r²SCAN run on Ga3PAs2 [P3m1] finished: K0 = 77 GPa
PBEsol run on ordered Sc0.6Al0.4N [Immm] finished: K0 = 227 GPa
SevenNet-l3i5 (machine-learned potential) run on ordered Ga0.25Al0.75P0.5Sb0.5 [P-4m2] finished: K0 = 59 GPa
GFN1-xTB (tight binding) run on W6Ta [Fmmm] finished: K0 = 283 GPa
PET-OMAD-S (machine-learned potential) run on β-tin Si [I41/amd] finished: K0 = 112 GPa; vs experiment: Si (diamond, Fd-3m): bulk modulus 98.8 GPa
PET-OMat-S+D3(BJ) (machine-learned potential) run on CdHg4Te5 [I-4m2] finished: K0 = 41 GPa
MACE-MPA-0 (machine-learned potential) run on NbMo2CrN4 [P-6m2] finished: K0 = 388 GPa
PET-MAD-S 1.6 (machine-learned potential) run on SnGe2SiO8 [Immm] finished: K0 = 233 GPa
PBE run on lonsdaleite Ge, 2H diamond input geometry finished: K0 = 60 GPa; vs experiment: Ge (4-coordinated, Fd-3m): bulk modulus 75 GPa
r²SCAN run on BaAl2 [Fd-3m] finished: K0 = 44 GPa
PBEsol run on L12 FePt3 (remark: not the ground state) finished: K0 = 255 GPa
PET-MAD-S 1.6 (machine-learned potential) run on ZrSi4C5 [I-4] finished: K0 = 199 GPa